First-principles data

| crystal | symmetry | theory | mean interband ε2 from 800 to 2500 nm |
|---|---|---|---|
| CaAg₄Al₈Si | P4mm | r²SCAN | 38 |
| Sr₂Zn₃AlGe₄ | P4̄m2 | r²SCAN | 13 |
| Y₆Ge₃TeS₂ | C2/m | r²SCAN+rVV10 | 14 |
| LaY₂SnN | P4/mmm | r²SCAN | 18 |
| Cu₂PdAsSe₄ | I4̄ | r²SCAN | 18 |
| MgNi₅Al₆ | Cmmm | r²SCAN | 22 |
| SrLa₄Sb₅ | Immm | r²SCAN+rVV10 | 10 |
| TaCrSi | P6̄2m | r²SCAN | 31 |
| Pd₄AuSn | C2/m | r²SCAN | 33 |
| VMnRh₂ | P4/mmm | r²SCAN | 37 |
| Zr₃B₄ | Immm | r²SCAN | 22 |
| YIr₆B₅ | C2/m | r²SCAN | 20 |
| La₂Pt₂SbP | P3m1 | r²SCAN | 18 |
| Pd₈Sn₂P | C2/m | r²SCAN | 36 |
| BaAu₂As₂ | C2/m | r²SCAN | 22 |
| K₃Au₅In | Imma | r²SCAN | 22 |
| La3Rh4In2 | C2/m | r²SCAN | 33 |
| Au₈In₂Sn | Immm | r²SCAN | 64 |
| Y2RhGa3 | P63/mmc | r²SCAN | 31 |
| TiMn₂Ga₄ | I4/mmm | r²SCAN | 30 |
| La₂Pt₃As | Fmmm | r²SCAN | 35 |
| Ta₃Ru₅ | Cmmm | r²SCAN | 37 |
| Ag₆Sn | R3̄m | r²SCAN | 28 |
| Ti5NbIn4 | P4/mmm | r²SCAN | 34 |